First-principles data

r2SCAN gives an O atom (bonded to 2 Ga and 1 Zn; 3.50 Å from the defect) at an O vacancy holding one H (charge -1; as H on metal; the missing O was bonded to 1 In and 3 Zn; nearest metals Zn at 1.7 Å, Zn at 1.9 Å, Zn at 2.6 Å, In at 3.1 Å and Ga at 3.3 Å) in amorphous InGaZnO4 (remark: such values missed their lab check; a learned potential made the glass; metals trap two of the electrons, and in HSE06 such forms are almost never as stable as charge +1) a ¹⁷O QCC (C_Q) of 5.20 MHz and an asymmetry ηQ of the quadrupole coupling tensor of 0.13.
HSE06 on r2SCAN geometries predicts that an O atom (bonded to 4 Ga; 3.04 Å from the defect) at interstitial H (charge -1; as H on metal; nearest metals Ga at 1.5 Å, Ga at 3.0 Å, Ga at 3.1 Å, Ga at 3.1 Å and Ga at 3.2 Å) in Ga2O3 in the amorphous phase (remark: such values missed their lab check; a learned potential made the glass; usually not the lowest form at this charge) has a ¹⁷O QCC (C_Q) of 4.38 MHz.